First-principles data

B impurity at the bcc-Mo Σ19(116)[11̄0] STGB, solute on the most highly compressed Mo site, 0.61 nm² of boundary per solute atom by r2SCAN (remark: this method missed its lab check) => impurity segregation energy, bulk Mo interstitial site as zero (negative = exothermic segregation) -2.81 eV